compound	space group	system	functional	remark	result	experiment
AlHfN2F	P-6m2	(11-20) surface, 6.6 Å film	optB88-vdW	doubtful: it includes the strain energy of another functional's geometry	surface energy 1.19 J m⁻²	-
HfSnS4	C2/m	nanosheet, 2 ML	PBE+D3(BJ)	-	average nearest-neighbor distance 2.552 Å; vertical height h between the lowest and highest atoms 8.784 Å; average interlayer spacing 5.841 Å	-
(0001)-oriented rhombohedral Sb surface	R-3m	t_film = 18.4 Å	PBE	-	WF 4.26 eV	Sb (A7, R-3m): work function 4.56 eV (photoelectric)
(110)-oriented CsCl-type HfCo surface	-	t_film = 8.8 Å	rev-vdW-DF2	not the ground state	magnetic moment 0.00 μ_B/atom	-
Mg4S3Te	Pm	Br_Te defect (site 2 of 2), on 1 of 4 sublattice sites	r2SCAN+D3(BJ)-ATM	-	M_tot per cell 1 μB; maximum site-projected spin moment 0.065 μB	-
chlorargyrite (AgCl)	-	(001) slab, t_film = 11.2 Å	PBEsol	-	ionisation energy 5.65 eV	AgCl (Fm-3m): ionisation energy 6 eV (photoemission threshold)
AlB3N2P2	Imm2	-	r²SCAN	-	m_h* (harmonic average over directions) 0.932 m₀	-
InAlO3	R32	-	r²SCAN	-	modulus of rigidity (Hill average) 96.57 GPa; Young's modulus E in the Hill approximation 251.6 GPa; stiffness matrix element C11 376.1 GPa; stiffness matrix element C12 178.7 GPa; stiffness matrix element C13 125.9 GPa; stiffness matrix element C33 318.0 GPa	-